hybrid DFT (HSE06) predicts that oxygen vacancy defect in an amorphous Al2O3 capacitor with top and bottom TiN(001) electrodes and 5.2 more oxygen atoms per nm² (distance to the outermost electrode plane 7.6 Å, interface 1, in am-Al2O3, coordination 3 Al, sheet density 8.6×10¹³ cm⁻²) (remark: one site in one model; includes another atom's leaving its site; includes a wider rearrangement of the stack; a lone defect's would differ; not checked against measurements) has a formation energy with EF at the electrode Fermi level, relative to O2 molecules of 3.38 eV, a gettering energy of this site's O into interior interstitial sites of the electrode (negative = favorable) of 5.11 eV, an O scavenging energy, site to pre-existing electrode N vacancy (negative if favorable) of -1.08 eV and a ΔE(O: this site → nearer interface), negative if favorable of 1.37 eV.

optB88-vdW//rev-vdW-DF2 predicts that silicon adatom on silicon-precovered rhodium (211) (20.6 × 10¹⁴ preadsorbed atoms/cm²) (surface cell area 1.07 nm²) (remark: the same calculation in rev-vdW-DF2 missed its lab check on clean surfaces; the surface itself rearranges; the layer rearranges into a lower form than its reference; an adsorbed state may be short-lived; the layer has a lower arrangement that the search missed) has a ΔEf [SiH4(g)/H2(g) reference] of 0.14 eV and an E_ads − E_ads(clean surface), positive if weaker of 2.43 eV.

RPBE ΔSCF on r2SCAN+rVV10 geometries gives a C atom (in CH3AlCl; bonded to 3 H and Al) of reacted AlMeCl2 (split into CH3AlCl (on Ru) and Cl (on Ru)) on pristine Ru(0001) (adsorbed at a surface density of 0.99 × 10¹⁴ per cm²) (remark: not checked against measurements; other products may be lower) a core-level C 1s binding-energy shift (relative to C bonded to 3 H and Al in gaseous AlMeCl2, after adding the adsorbate-free surface's work function) of -2.40 eV.

r2SCAN+rVV10 gives La-substituted polar orthorhombic Hf0.5Zr0.5O2 with La on 6.25% of cation sites and 1.56% of the O sites vacant to compensate it ((001)-oriented film at 0% epitaxial strain, biaxial, one Hf15Zr15La2O63 special quasirandom structure, uniform switching through the t-phase) (remark: the tetragonal structure is distorted) a cell volume per cation at the saddle point of 34.27 Å^3 and a theoretical band gap Eg (at the transition state) of 4.01 eV.

r2SCAN+rVV10 gives a gain peak (mostly the antisymmetric B-H stretch of BH2 bonded to Ge and Si) in the infrared difference spectrum (after less before, reacting groups only, field normal to the surface, 20 cm-1 line width) of the step BH3(g) + H* → BH2* + H2(g) (at a surface Ge atom next to Si) on hydrogen-covered 2×1 silicon (001) surface (cell area 2.4 nm²) (remark: not checked against measurements; this method's intensities are noisy on Si and Ge, and weak ones by twofold or more; the product may have lower forms) an IR intensity increase ΔI per cell, as one line of the same peak height of 9.0 km/mol.

ωB97M-V//ωB97X-D3(BJ) predicts that the H-loss channel forming GaHF⁻ in DEA to gaseous GaH2F (remark: not checked against measurements) has a reaction threshold energy from thermochemistry at 0 K of 1.58 eV.

DFT (PBEsol) predicts that anti-site disordering in Al3 Li1 (No. 221) (long-range atomic order 0.74, ordered limit 1, random limit 0) has a crystallographic density Dx of 2.26 g/cm3 and a relative volume difference from the pristine crystal with the same number of sites (uncertain by 0.5 percentage points or more) of 1.0 %.

PBEsol on rescaled r2SCAN geometries predicts that diffusion of interstitial He in Ir (No. 225) (remark: not checked against measurements) has a migration barrier for 3D diffusion without ZPE correction of 0.20 eV and an activation energy for three-dimensional migration including r2SCAN zero-point energy of 0.19 eV.